| compound | symmetry | system | functional | surface energy [J m⁻²] |
|---|---|---|---|---|
| CaCuP | P63/mmc | (0001) surface | r2SCAN+rVV10 | 1.4 |
| TiPd3Cu2 | P-3m1 | (01-11) surface | r2SCAN | 1.6 |
| Al2SiSe | No. 33 | (210) face | r2SCAN | 0.7 |
| Pd3Bi3O11 | No. 201 | (110) face | r2SCAN | 1.3 |
| Sc3RuC4 | Immm | (101) surface | PBEsol | 2.2 |
| Re2Ta3 | No. 139 | (110) face | PBEsol | 3.3 |
| Ti15Sn4OsO40 | P-1 | (010) surface | r2SCAN | 1.1 |
| Ti5Na2O10 | No. 63 | (001) face | r2SCAN | 0.4 |
| NaLiMgGeSe4 | I-4 | (121) surface | r2SCAN+rVV10 | 0.6 |
| chalcopyrite AlInAs2 | No. 122 | (102) face | r2SCAN | 0.7 |
| CaSr2F6 | No. 164 | (10-12) face | r2SCAN+rVV10 | 0.5 |
| germanium ditelluride | No. 164 | (11-20) face | r2SCAN+rVV10 | 0.3 |
| Ni3Al2Te2 | R-3m | (0001) surface, no spin | PBEsol | 0.1 |
| Mn3Pb2O8 | No. 166 | (0001) face | r2SCAN+U+rVV10 | 0.2 |
| AuYS2 | No. 166 | (01-12) face | r2SCAN | 0.4 |
| Y3CaSb4S12 | No. 6 | (20-1) face | r2SCAN+rVV10 | 0.6 |